Calculated properties

AlMe2Cl adsorbed on bare TaC(100), coverage 0.78 per nm², intact
functional: vdW-DF2
remark: the same calculation in r2SCAN+rVV10 missed its lab check
adsorption energy (against half a free [AlMe2Cl]2 molecule): -0.86 eV